Computed values

[HISS] O vacancy near the amorphous HfO2/amorphous SiO2 interface, 5.5 Å deep in a-SiO2, measured from interface 1 (remark: one site in one model; a metastable level in HSE06; the same calculation in HSE06 missed its lab check): E(+2/+1) − E_V, with E_V of amorphous HfO2 = 2.55 eV, E(+1/0) − E_V, with E_V of amorphous HfO2 = 1.31 eV
[r²SCAN] O vacancy near the amorphous HfO2/amorphous Al2O3 interface, interface 1, depth 5.0 Å into a-Al2O3, 3 aluminum neighbors (remark: one site in one model; includes a wider rearrangement of the stack; a lower state of another sort isn't counted; not converged with the cell's size; an unsure charge correction; a lower structure may be missing; the same calculation in HSE06 missed its lab check): E(+2/0) − E_V, with E_V of amorphous HfO2 = 2.75 eV